Calculated properties

a-Si₃N₄ with 4.3 NH₂/nm² and 4.3 NH/nm², reaction N-H* + Hf(NO3)4 → N-Hf(NO3)3* + HNO3 at a full inhibitor layer of acetic acid (bound by AcOH + NH2* → C2H3O2* + NH3; 4.3 per nm²), less one molecule per cell,, 1.16 nm² cell, gas at 10 Pa | transition-state theory on HSE06-D3(BJ)//r2SCAN+rVV10 (remark: not checked against measurements; its edge-sharing tetrahedra may be unusually reactive; one patch of a glass that a learned potential made; the slab has a lower form; with estimated vibrations) | common logarithm of the net per-site reaction rate in s⁻¹ at 150 °C, competition from other reactions ignored: -5.8 | common logarithm of the net per-site reaction rate in s⁻¹ at 250 °C, competition from other reactions ignored: -5.4 | common logarithm of the net per-site reaction rate in s⁻¹ at 350 °C, competition from other reactions ignored: -5.1
amorphous SiO2 with 4.1 OH per nm², reaction O-H* + Hf(NEtMe)4 → O-Hf(NEtMe)3* + HNEtMe (Hf(NEtMe)4 = tetrakis(ethylmethylamido)hafnium) at a full inhibitor layer of bis(dimethylamino)dimethylsilane (bound by SiMe2(NMe2)2 + H* → SiC4H12N* + C2H7N; 2.1 per nm²), 1.45 nm² cell, gas at 10 Pa | transition-state theory on rev-vdW-DF2//r2SCAN+rVV10 (remark: not checked against measurements; from a constrained structure, not a true saddle; one patch of a glass that a learned potential made; the slab has a lower form; with estimated vibrations) | common logarithm of the net per-site reaction rate in s⁻¹ at 150 °C, competition from other reactions ignored: -11.6 | common logarithm of the net per-site reaction rate in s⁻¹ at 250 °C, competition from other reactions ignored: -10.9 | common logarithm of the net per-site reaction rate in s⁻¹ at 350 °C, competition from other reactions ignored: -10.4
amorphous HfO₂ surface bearing 6.7 OH groups per nm², reaction O-H* + Ru(tmm)(CO)3 → O-Ru(CO)3(tmm·H)* (Ru(tmm)(CO)3 = tricarbonyl(trimethylenemethane)ruthenium) at a full inhibitor layer of aniline (bound by aniline + OH* → C6H6N* + H2O; 4.2 per nm²), 1.19 nm² cell, gas at 10 Pa | transition-state theory on rev-vdW-DF2//r2SCAN+rVV10 (remark: not checked against measurements; from a constrained structure, not a true saddle; one patch of a glass that a learned potential made; the final products' energy is unknown; with estimated vibrations) | common logarithm of the net per-site reaction rate in s⁻¹ at 150 °C, competition from other reactions ignored: -52.9 | common logarithm of the net per-site reaction rate in s⁻¹ at 250 °C, competition from other reactions ignored: -43.1 | common logarithm of the net per-site reaction rate in s⁻¹ at 350 °C, competition from other reactions ignored: -36.5
clean Ru(0001), reaction [C3H7O]* + Hf(NMe2)4 → NMe2* + [C3H7O]Hf(NMe2)3 (Hf(NMe2)4 = tetrakis(dimethylamido)hafnium) at a full inhibitor layer of isopropanol (bound by iPrOH → C3H7O* + ½ H2; 3.8 per nm²), 1.57 nm² cell, gas at 10 Pa | transition-state theory on rev-vdW-DF2//r2SCAN+rVV10 (remark: not checked against measurements; from a constrained structure, not a true saddle; the separated products may be too high; the top may be a constrained point on the way into the layer; with estimated vibrations) | common logarithm of the net per-site reaction rate in s⁻¹ at 150 °C, competition from other reactions ignored: -17.3 | common logarithm of the net per-site reaction rate in s⁻¹ at 250 °C, competition from other reactions ignored: -15.3 | common logarithm of the net per-site reaction rate in s⁻¹ at 350 °C, competition from other reactions ignored: -13.9
clean W(110), reaction SiMe3(NHSiMe3) → Si2C5H16N* + CH3* (SiMe3(NHSiMe3) = hexamethyldisilazane), 1.13 nm² cell, gas at 10 Pa | transition-state theory on rev-vdW-DF2//r2SCAN+rVV10 (remark: this method missed its lab check on sticking probabilities; the product can fall back, so it assumes a further step that takes 1 s; with estimated vibrations) | common logarithm of the net per-site reaction rate in s⁻¹ at 150 °C, competition from other reactions ignored: 0.0 | common logarithm of the net per-site reaction rate in s⁻¹ at 250 °C, competition from other reactions ignored: -0.6 | common logarithm of the net per-site reaction rate in s⁻¹ at 350 °C, competition from other reactions ignored: -1.3 | common logarithm of the net per-site reaction rate in s⁻¹ at 450 °C, competition from other reactions ignored: -2.9
clean Mo(110), reaction CF3C2H4SH → C3H4F3S* + H* (by C-H scission), 1.12 nm² cell, gas at 10 Pa | transition-state theory on optB88-vdW//r2SCAN+rVV10 (remark: r2SCAN+rVV10 missed its lab check on sticking probabilities; assumes that the H is carried off; with estimated vibrations) | common logarithm of the net per-site reaction rate in s⁻¹ at 150 °C, competition from other reactions ignored: 4.3 | common logarithm of the net per-site reaction rate in s⁻¹ at 250 °C, competition from other reactions ignored: 4.3 | common logarithm of the net per-site reaction rate in s⁻¹ at 350 °C, competition from other reactions ignored: 4.3 | common logarithm of the net per-site reaction rate in s⁻¹ at 450 °C, competition from other reactions ignored: 4.2
amorphous Al₂O₃ surface bearing 7.2 OH groups per nm², reaction Ru(tmm)(CO)3 → Ru(tmm)(CO)2* + CO (Ru(tmm)(CO)3 = tricarbonyl(trimethylenemethane)ruthenium) at a full inhibitor layer of acetic acid (bound by AcOH + OH* → C2H3O2* + H2O; 5.4 per nm²), less one molecule per cell,, 1.11 nm² cell, gas at 10 Pa | transition-state theory on rev-vdW-DF2//r2SCAN+rVV10 (remark: not checked against measurements; from a constrained structure, not a true saddle; one patch of a glass that a learned potential made; the final products' energy is unknown; the reference layer relaxed to a lower form; the slab has a lower form; with estimated vibrations) | common logarithm of the net per-site reaction rate in s⁻¹ at 150 °C, competition from other reactions ignored: -36.5 | common logarithm of the net per-site reaction rate in s⁻¹ at 250 °C, competition from other reactions ignored: -29.6 | common logarithm of the net per-site reaction rate in s⁻¹ at 350 °C, competition from other reactions ignored: -24.9
bare TiN(100), reaction [C5H9O2]* + Ru(EtCp)2 → EtCp* + [C5H9O2]Ru(EtCp)* (Ru(EtCp)2 = bis(ethylcyclopentadienyl)ruthenium) at a full inhibitor layer of pivalic acid (bound by tBuCOOH → C5H9O2* + ½ H2; 3.9 per nm²), less one molecule per cell,, 1.78 nm² cell, gas at 10 Pa | transition-state theory on optB88-vdW//r2SCAN+rVV10 (remark: not checked against measurements; a lower path may exist; a structure isn't fully relaxed; from a constrained structure, not a true saddle; its electronic state is in doubt; the final products' energy is unknown; with estimated vibrations) | common logarithm of the net per-site reaction rate in s⁻¹ at 150 °C, competition from other reactions ignored: -79.9 | common logarithm of the net per-site reaction rate in s⁻¹ at 250 °C, competition from other reactions ignored: -64.8 | common logarithm of the net per-site reaction rate in s⁻¹ at 350 °C, competition from other reactions ignored: -54.5